Computed values

a shorted capacitor of polar (Pca21) Hf0.5Zr0.5O2 (001) between W(110) electrodes, 8 cation planes thick, ordered alloy, bcc W strained to fit the film, abrupt single-domain model, polarization counted from cubic fluorite, with 1/6 O added for each outermost cation at its top interface, at the top electrode by PBEsol with a finer k-mesh on r2SCAN+rVV10 geometries (remark: the same calculation in r2SCAN+rVV10 missed its lab check; includes any change in the interface's bonding) → n-type Schottky barrier for P away from the electrode relative to P toward it -0.43 eV
a shorted capacitor of wurtzite ZnO (0001) between N-ended WN(0001) electrodes, 8 cation planes thick, NiAs-type WN strained to fit the film, abrupt single-domain model by PBEsol on r2SCAN+rVV10 geometries (remark: the same calculation in r2SCAN+rVV10 missed its lab check; an electrode reconstructed; a band edge is near the Fermi level in r2SCAN+rVV10, so carriers may spill into the film; includes any change in the interface's bonding) → n-type Schottky barrier for P away from the electrode relative to P toward it -0.26 eV
polar Pca2_1 Hf$_{0.5}$Zr$_{0.5}$O$_2$(111) slab between the (0001) faces of two ruthenium electrodes shorted together, 6 cation planes thick, ordered alloy, hcp Ru strained to fit the film, abrupt single-domain model, polarization counted from cubic fluorite, with Nb in place of the metal of the electrode's first plane at its top interface, at the bottom electrode by LDA on r2SCAN+rVV10 geometries (remark: the same calculation in r2SCAN+rVV10 missed its lab check; includes any change in the interface's bonding) → n-type Schottky barrier for P away from the electrode relative to P toward it -0.22 eV
a shorted capacitor of polar (Pca21) Hf0.5Zr0.5O2 (001) between Mo(110) electrodes, 8 cation planes thick, ordered alloy, bcc Mo strained to fit the film, single domain, polarization counted from cubic fluorite, with Si in place of all the outermost cations at its top interface, at the top electrode by TASK on r2SCAN+rVV10 geometries (remark: the same calculation in r2SCAN+rVV10 missed its lab check; an interface reacted; includes any change in the interface's bonding) → n-type Schottky barrier for P away from the electrode relative to P toward it 0.79 eV
short-circuited RuAl/KNbO$_3$/RuAl (001) heterostructure with Ru-terminated RuAl and with KNbO$_3$ in the tetragonal P4mm phase, 16 cation planes thick, ending in NbO2 below and KO above, CsCl-type RuAl strained to fit the film, abrupt single-domain model, at the top electrode by r2SCAN+rVV10 (remark: this method missed its lab check; the electrode is strained by up to 5.8%; sensitive to the k-mesh; carriers spilled into the film in r2SCAN+rVV10, so barriers and fields reflect a pinned band edge, not the interface; includes any change in the interface's bonding) → n-type Schottky barrier for P away from the electrode relative to P toward it 0.41 eV, λ$_{eff}$ 0.064 Å
metal–ferroelectric–metal stack (P4mm PbZr$_{0.5}$Ti$_{0.5}$O$_3$ (001) film, TiN (001) electrodes, short-circuited), 16 cation planes thick, ending in (Zr,Ti)O2 below and PbO above, ordered alloy, rock-salt TiN strained to fit the film, abrupt single-domain model, at the bottom electrode by spin-polarized r2SCAN+rVV10 on geometries relaxed without spin (remark: the same calculation in r2SCAN+rVV10 missed its lab check; the electrode is strained by up to 5.5%; sensitive to spin; carriers spilled into the film in r2SCAN+rVV10, so barriers and fields reflect a pinned band edge, not the interface; electrons in the film probably pin an interface's barrier; includes any change in the interface's bonding) → n-type Schottky barrier for P away from the electrode relative to P toward it 0.53 eV
polar Pca2_1 Hf$_{0.5}$Zr$_{0.5}$O$_2$(001) slab between the Ti faces of two TiN(111) electrodes shorted together, 8 cation planes thick, ordered alloy, rock-salt TiN strained to fit the film, abrupt single-domain model, polarization counted from cubic fluorite, with Zr in place of all the outermost cations at its top interface, at the bottom electrode by spin-polarized r2SCAN+rVV10 on geometries relaxed without spin (remark: the same calculation in r2SCAN+rVV10 missed its lab check; electrons in the film probably pin an interface's barrier; includes any change in the interface's bonding) → n-type Schottky barrier for P away from the electrode relative to P toward it 0.40 eV
polar Pca2_1 ZrO$_2$(001) slab between the Zr faces of two ZrN(111) electrodes shorted together, d = 8 cation planes, B1-phase ZrN strained to be commensurate with the film, one domain, abrupt junctions, P referred to the cubic fluorite parent phase by PBEsol with a finer k-mesh on r2SCAN+rVV10 geometries (remark: the same calculation in r2SCAN+rVV10 missed its lab check; the electrode is strained by up to 6.2%; a band edge is near the Fermi level in r2SCAN+rVV10, so carriers may spill into the film; electrons in the film probably pin an interface's barrier; includes any change in the interface's bonding) → n-type Schottky barrier for P away from the electrode relative to P toward it 0.49 eV
polar Pca2_1 Hf$_{0.5}$Zr$_{0.5}$O$_2$(001) slab between the (110) faces of two iridium electrodes shorted together, t$_{FE}$ = 8 cation layers, ordered alloy, Ir (FCC) strained to match the FE, single domain, abrupt metal/FE interfaces, P = 0 for cubic fluorite by LDA on r2SCAN+rVV10 geometries (remark: the same calculation in r2SCAN+rVV10 missed its lab check; includes any change in the interface's bonding) → n-type Schottky barrier for P away from the electrode relative to P toward it -0.35 eV
wurtzite-structured Ga$_{0.67}$Sc$_{0.33}$N(0001) thin film with tungsten-terminated WN(0001) top and bottom electrodes shorted together, 8 cation monolayers (ML), ordered zigzag-chain arrangement of the rarer cation, NiAs-type WN lattice-matched to the film by strain, one domain by PBEsol on r2SCAN+rVV10 geometries (remark: the same calculation in r2SCAN+rVV10 missed its lab check; an interface reacted; includes any change in the interface's bonding) → n-type Schottky barrier for P away from the electrode relative to P toward it 0.02 eV
shorted capacitor of polar (Pca21) Hf0.5Zr0.5O2 (001) on Ti-ended TiN(111) and under Mo(110), 8 cation planes thick, ordered alloy, rock-salt TiN and bcc Mo strained to fit the film, abrupt single-domain model, polarization counted from cubic fluorite, at the bottom electrode by spin-polarized r2SCAN+rVV10 on geometries relaxed without spin (remark: the same calculation in r2SCAN+rVV10 missed its lab check; includes any change in the interface's bonding) → n-type Schottky barrier for P away from the electrode relative to P toward it 0.61 eV
polar Pca2_1 ZrO$_2$(001) slab between the (110) faces of two molybdenum electrodes shorted together, 8 cation planes thick, bcc Mo strained to fit the film, abrupt single-domain model, polarization counted from cubic fluorite, with 1/2 O added for each outermost cation at its top interface, at the bottom electrode by RPBE on r2SCAN+rVV10 geometries (remark: the same calculation in r2SCAN+rVV10 missed its lab check; includes any change in the interface's bonding) → n-type Schottky barrier for P away from the electrode relative to P toward it -0.06 eV
w-GaN(0001) capacitor with SrO-terminated SrNbO$_3$(001) electrodes under short-circuit boundary conditions, 8 cation layers thick, cubic perovskite SrNbO$_3$ strained to match the film, single domain with abrupt interfaces by LDA on r2SCAN+rVV10 geometries (remark: the same calculation in r2SCAN+rVV10 missed its lab check; an electrode reconstructed; carriers spilled into the film in r2SCAN+rVV10, so barriers and fields reflect a pinned band edge, not the interface; includes any change in the interface's bonding) → n-type Schottky barrier for P away from the electrode relative to P toward it 2.52 eV
wurtzite ZnO(0001) thin-film capacitor with its top and bottom Ag(111) electrodes shorted together, 8 cation planes in the film, lattice mismatch taken up by straining the fcc silver, sharp-interface monodomain model by PBEsol with a finer k-mesh on r2SCAN+rVV10 geometries (remark: the same calculation in r2SCAN+rVV10 missed its lab check; sensitive to the k-mesh; a band edge is near the Fermi level in r2SCAN+rVV10, so carriers may spill into the film; includes any change in the interface's bonding) → n-type Schottky barrier for P away from the electrode relative to P toward it 0.26 eV
T-phase (P4mm) PbZr$_{0.5}$Ti$_{0.5}$O$_3$ (001) layer between two grounded Cr (001) contacts, 17 cation planes thick, ending in PbO, ordered alloy, bcc Cr strained to fit the film, abrupt single-domain model by r2SCAN+rVV10 (remark: this method missed its lab check; sensitive to spin; a band edge is near the Fermi level in r2SCAN+rVV10, so carriers may spill into the film; electrons in the film probably pin an interface's barrier; includes any change in the interface's bonding) → n-type Schottky barrier for P away from the electrode relative to P toward it -0.21 eV
short-circuited IrAl/PbTiO$_3$/IrAl (001) heterostructure with Ir-terminated IrAl and with PbTiO$_3$ in the tetragonal P4mm phase, 16 cation planes thick, ending in TiO2 below and PbO above, CsCl-type IrAl strained to fit the film, abrupt single-domain model, at the top electrode by spin-polarized r2SCAN+rVV10 on geometries relaxed without spin (remark: the same calculation in r2SCAN+rVV10 missed its lab check; the electrode is strained by up to 8.3%; carriers spilled into the film in r2SCAN+rVV10, so barriers and fields reflect a pinned band edge, not the interface; includes any change in the interface's bonding) → n-type Schottky barrier for P away from the electrode relative to P toward it -0.11 eV
wurtzite-structured Zn$_{0.67}$Mg$_{0.33}$O(0001) thin film with nitrogen-terminated MoN(0001) top and bottom electrodes shorted together, MoN of NiAs structure type constrained to the film's in-plane cell, ordered alloy 8 cationic layers thick with minority cations along zigzag chains, one domain, sharp interfaces by PBEsol on r2SCAN+rVV10 geometries (remark: the same calculation in r2SCAN+rVV10 missed its lab check; an electrode reconstructed; carriers spilled into the film in r2SCAN+rVV10, so barriers and fields reflect a pinned band edge, not the interface; includes any change in the interface's bonding) → n-type Schottky barrier for P away from the electrode relative to P toward it 0.52 eV
a shorted capacitor of wurtzite Al0.86Sc0.14N (0001) between Rh(111) electrodes, 8 cation planes thick, ordered alloy with zigzag chains of the rarer cation, fcc Rh strained to fit the film, abrupt single-domain model by TASK on r2SCAN+rVV10 geometries (remark: the same calculation in r2SCAN+rVV10 missed its lab check; includes any change in the interface's bonding) → n-type Schottky barrier for P away from the electrode relative to P toward it -0.09 eV
a shorted capacitor of wurtzite Al0.67Sc0.33N (0001) between Ti-ended TiN(111) electrodes, 8 cation planes thick, ordered alloy with zigzag chains of the rarer cation, rock-salt TiN strained to fit the film, single domain, with Si in place of all the outermost cations at its top interface, at the top electrode by r2SCAN+rVV10 (remark: this method missed its lab check; the electrode is strained by up to 5.6%; an interface reacted; carriers spilled into the film in r2SCAN+rVV10, so barriers and fields reflect a pinned band edge, not the interface; includes any change in the interface's bonding) → n-type Schottky barrier for P away from the electrode relative to P toward it -2.34 eV, λ$_{eff}$ -0.086 Å
wurtzite-phase Al$_{0.86}$B$_{0.14}$N (0001) layer between two grounded V-terminated VN (111) contacts, single-domain film of 8 cation layers, zigzag-chain ordering of the minority cation, NaCl-type VN coherently strained to the film by RPBE on r2SCAN+rVV10 geometries (remark: the same calculation in r2SCAN+rVV10 missed its lab check; an interface reacted; sensitive to spin; includes any change in the interface's bonding) → n-type Schottky barrier for P away from the electrode relative to P toward it -0.23 eV
a shorted capacitor of tetragonal (P4mm) PbZr0.5Ti0.5O3 (001) between Ir-ended IrAl(001) electrodes, 17 cation planes thick, ending in (Zr,Ti)O2, ordered alloy, CsCl-type IrAl strained to fit the film, abrupt single-domain model by r2SCAN+rVV10 (remark: this method missed its lab check; the electrode is strained by up to 5.7%; sensitive to the k-mesh; carriers spilled into the film in r2SCAN+rVV10, so barriers and fields reflect a pinned band edge, not the interface; includes any change in the interface's bonding) → n-type Schottky barrier for P away from the electrode relative to P toward it 1.38 eV, λ$_{eff}$ 0.084 Å
wurtzite-structured Al$_{0.86}$Sc$_{0.14}$N(0001) thin film with nitrogen-terminated WN(0001) top and bottom electrodes shorted together, WN of NiAs structure type constrained to the film's in-plane cell, ordered alloy 8 cationic layers thick with minority cations along zigzag chains, one domain, sharp interfaces by TASK on r2SCAN+rVV10 geometries (remark: the same calculation in r2SCAN+rVV10 missed its lab check; an electrode reconstructed; includes any change in the interface's bonding) → n-type Schottky barrier for P away from the electrode relative to P toward it -0.38 eV
metal–ferroelectric–metal stack (P4mm BaTiO$_3$ (001) film, VN (001) electrodes, short-circuited), 17 cation planes, BaO terminating layer, rock-salt VN clamped to the film's in-plane lattice parameter, abrupt single-domain supercell by r2SCAN+rVV10 (remark: this method missed its lab check; carriers spilled into the film in r2SCAN+rVV10, so barriers and fields reflect a pinned band edge, not the interface; electrons in the film probably pin an interface's barrier; includes any change in the interface's bonding) → n-type Schottky barrier for P away from the electrode relative to P toward it -0.47 eV
short-circuited NiAl/PbZr$_{0.5}$Ti$_{0.5}$O$_3$/NiAl (001) heterostructure with Ni-terminated NiAl and with PbZr$_{0.5}$Ti$_{0.5}$O$_3$ in the tetragonal P4mm phase, 17 cation planes thick, ending in (Zr,Ti)O2, ordered alloy, CsCl-type NiAl strained to fit the film, abrupt single-domain model by LDA on r2SCAN+rVV10 geometries (remark: the same calculation in r2SCAN+rVV10 missed its lab check; carriers spilled into the film in r2SCAN+rVV10, so barriers and fields reflect a pinned band edge, not the interface; includes any change in the interface's bonding) → n-type Schottky barrier for P away from the electrode relative to P toward it 1.22 eV
shorted capacitor of polar (Pca21) Hf0.5Zr0.5O2 (001) on Ti-ended TiN(111) and under Ir(111), 8 cation planes thick, ordered alloy, rock-salt TiN and fcc Ir strained to fit the film, abrupt single-domain model, polarization counted from cubic fluorite, at the top electrode by r2SCAN+rVV10 (remark: this method missed its lab check; the top electrode is strained by up to 6.9%; includes any change in the interface's bonding) → n-type Schottky barrier for P away from the electrode relative to P toward it -0.84 eV, λ$_{eff}$ -0.070 Å
wurtzite GaN(0001) thin-film capacitor with its top and bottom V(110) electrodes shorted together, 8 cation planes, bcc V adopting the film's in-plane lattice, monodomain film by r2SCAN+rVV10 (remark: this method missed its lab check; an interface reacted; a band edge is near the Fermi level in r2SCAN+rVV10, so carriers may spill into the film; includes any change in the interface's bonding) → n-type Schottky barrier for P away from the electrode relative to P toward it -1.18 eV, λ$_{eff}$ -0.037 Å
a shorted capacitor of polar (Pca21) Hf0.5Zr0.5O2 (111) between Pt(111) electrodes, 6 cation planes thick, ordered alloy, fcc Pt strained to fit the film, abrupt single-domain model, polarization counted from cubic fluorite, with Al in place of all the outermost cations and 1/2 O removed for each outermost cation at its top interface, at the bottom electrode by LDA on r2SCAN+rVV10 geometries (remark: the same calculation in r2SCAN+rVV10 missed its lab check; an electrode reconstructed; includes any change in the interface's bonding) → n-type Schottky barrier for P away from the electrode relative to P toward it 0.10 eV
a shorted capacitor of polar (Pca21) ZrO2 (001) between W(110) electrodes, 8 cation planes thick, bcc W strained to fit the film, abrupt single-domain model, polarization counted from cubic fluorite, with 1 O removed for each outermost cation at its top interface, at the top electrode by RPBE on r2SCAN+rVV10 geometries (remark: the same calculation in r2SCAN+rVV10 missed its lab check; includes any change in the interface's bonding) → n-type Schottky barrier for P away from the electrode relative to P toward it 0.70 eV
a shorted capacitor of polar (Pca21) HfO2 (001) between Zr-ended ZrB2(0001) electrodes, 8 cation planes thick, AlB2-type ZrB2 strained to fit the film, abrupt single-domain model, polarization counted from cubic fluorite by TASK on r2SCAN+rVV10 geometries (remark: the same calculation in r2SCAN+rVV10 missed its lab check; includes any change in the interface's bonding) → n-type Schottky barrier for P away from the electrode relative to P toward it 0.67 eV
shorted HfO$_2$-based FeCAP (Pca21 phase, (001) orientation) with MoSi$_2$(001) electrodes terminated by silicon, 8 cation planes thick, tetragonal MoSi2 strained to fit the film, abrupt single-domain model, polarization counted from cubic fluorite by r2SCAN+rVV10 (remark: this method missed its lab check; includes any change in the interface's bonding) → n-type Schottky barrier for P away from the electrode relative to P toward it -0.95 eV, λ$_{eff}$ -0.065 Å
shorted capacitor of tetragonal (P4mm) PbZr0.5Ti0.5O3 (001) between Ru(0001) electrodes, 11 cation planes thick, ending in (Zr,Ti)O2, ordered alloy, hcp Ru strained to fit the film, abrupt single-domain model by TASK on r2SCAN+rVV10 geometries (remark: the same calculation in r2SCAN+rVV10 missed its lab check; includes any change in the interface's bonding) → n-type Schottky barrier for P away from the electrode relative to P toward it 0.35 eV
wurtzite AlN(0001) thin-film capacitor with its top and bottom Pt(111) electrodes shorted together, 8 cation planes thick, fcc Pt strained to fit the film, abrupt single-domain model, with 1/3 N added for each outermost cation at its top interface, at the bottom electrode by PBEsol on r2SCAN+rVV10 geometries (remark: the same calculation in r2SCAN+rVV10 missed its lab check; an electrode reconstructed; includes any change in the interface's bonding) → n-type Schottky barrier for P away from the electrode relative to P toward it -0.02 eV